Computed values

RPBE//rev-vdW-DF2 predicts that the reaction BH3* → BH2* + H* on Mo(321) precovered with 1.8 acac per nm² (1.67 nm² cell, acac: acetylacetonate) (remark: the layer has a lower arrangement that the search missed) has an energy barrier for the surface reaction from the adsorbed initial state of 0.05 eV and a reverse activation energy relative to the separately adsorbed products of 0.31 eV. HSE06 gives interstitial hydrogen in amorphous indium germanium oxide (In:Ge = 5:1) (sample average) (remark: a learned potential made the glass; not checked against measurements; the RPA puts such levels lower in energy) a (+1/-1) transition level below the conduction band minimum (most stable site for each charge state, hydride only for charge -1) of -1.23 eV. LC-ωPBE-D3(BJ)/SMD//B3LYP-D4 gives NH4⁺-assisted cleavage by F⁻ of the Si–N bond in a Si(CH3)(NH2)2-NHSiH3 cluster representing SiCN in water (explicit solvation by 3 extra waters, 1 molar etchant in preassociated form, associative channel) (remark: this method missed its lab check; in ωB97M-V/SMD it lies below a neighboring minimum, so is no barrier from that side) a Gibbs free energy of TS2 (2 H transfers) relative to the separated reactants at 25 °C of 53.0 kJ/mol. HSE06 on r2SCAN geometries gives MgZnO2 (Pmc21) with Al on 12.5% of the Mg sites (2.6×10²¹ cm⁻³) (ordered alloy, periodic array of neutral dopants, at the undoped r2SCAN lattice, no spin-orbit coupling) (remark: not checked against measurements) a cell volume times rms matrix element of the dopant potential between conduction states separated by 0.96 Å⁻¹ and lying 1.88 eV from the band edge of 20 eV Å³. RPBE gives Re diffusion in bulk hcp Ru (remark: the same calculation in r2SCAN missed its lab check) a diffusion activation energy Q, including any defect formation of 4.95 eV. HSE06 gives B_Si–B_Si in sinoite (Si2N2O) (charge -1, spin 1/2, about C1 symmetry, nucleus: Si with 1 O at 1.62 Å and 3 N at 1.71 to 1.79 Å, 1.79 Å from the atom with the most spin) (remark: the isotropic part lacks core polarization) a ²⁹Si A-tensor principal component of least magnitude of 32.2 MHz, a median-magnitude eigenvalue of A(²⁹Si) of 33.5 MHz and a ²⁹Si principal hyperfine coupling constant of largest magnitude of 34.2 MHz. r2SCAN gives substitutional W on Mo sites at the (114)[1-10] symmetric tilt grain boundary of C11b-MoSi2 (Mo substitutional site, 2.6 Å off the boundary plane, 1 solute/0.81 nm²) (remark: not checked against measurements) a ΔE_seg from a substitutional site in bulk MoSi2 (negative = attractive) of 0.05 eV. ωB97M-V//ωB97X-D3(BJ) gives the addition reaction RuO4 + GeH4 → RuO2(GeH3O)(OH) in the gas phase (remark: not checked against measurements) an enthalpy change of the reaction at 298 K of -303.6 kJ/mol, a Gibbs free energy of reaction at 100 °C and 1 bar of -263.2 kJ/mol, a Gibbs free energy of reaction at 200 °C and 1 bar of -251.7 kJ/mol, a Gibbs free energy of reaction at 300 °C and 1 bar of -240.4 kJ/mol and a Gibbs free energy of reaction at 400 °C and 1 bar of -229.1 kJ/mol. LDA gives vacancy-compensated Ga-doped ZrO2 in the antipolar Pbca structure, 6.25% Ga on cation sites, 1.56% V_O on O sites (epitaxially strained to the (111) plane of the polar phase at -1% biaxial strain, in its own lowest-energy orientation, single Zr30Ga2O63 SQS) (remark: not checked against measurements; the polar phase is strongly distorted) a relative energy (polar Pca2_1 film = 0) of 1.3 meV per formula unit. RPBE predicts that grain boundary diffusion of Ta along the Σ5 (210)[001] symmetric tilt grain boundary in fcc Rh (remark: the same calculation in r2SCAN missed its lab check) has a Q ∥ [001] (incl. any defect formation) of 2.05 eV, a Q ∥ [1-20] (incl. any defect formation) of 2.26 eV, an activation energy in the easiest direction minus the bulk value of -1.40 eV and a lowest grain-boundary diffusion activation energy relative to bulk, including the segregation energy of -1.49 eV. r2SCAN gives Si on Y's site next to interstitial O in cubic Y2O3 (space group Ia-3) (charge -1, C1 symmetry, atom: the defect's O, with 1 Si, 3 Y and 6 O as neighbours) an ωE (stiffest axis, all other atoms clamped) of 804 cm-1, an Einstein wavenumber along the intermediate principal axis (all other atoms fixed) of 494 cm-1 and an Einstein wavenumber along the softest principal axis (all other atoms fixed) of 463 cm-1. LAK on r2SCAN geometries predicts that an O atom (bonded to 3 In at 2.02 to 2.09 Å) in amorphous In-Ga-O with In:Ga = 3:1 (quenched, defect-free, sample ID 7) (remark: such values missed their lab check; a learned potential made the glass) has a ¹⁷O NMR quadrupolar coupling parameter C_Q of 5.02 MHz.